First-principles data

Crystal	System	Method	Remark	In 3d5/2 core-level shift with respect to the substrate line [eV]
bare (110) face of InAs	surface In atom (bonded to 3 As, and to C of the adsorbate; 0.1 Å below the adsorbate-free surface's top heavy atom) beside the adsorbed product of the step ZnEt2 → ZnEt* + Et*, at a coverage of 0.64/nm²	PBEsol ΔSCF on r2SCAN+rVV10 geometries	its lab check passed, but had no case like this; the product may have lower forms	-0.22